LaScSi2O7 (C2), -1% biaxial strain in the (001) plane by PBE -> longest distance from Sc to its first shell of neighbours 2.213 Å, strain normal to the (001) plane 1.101 %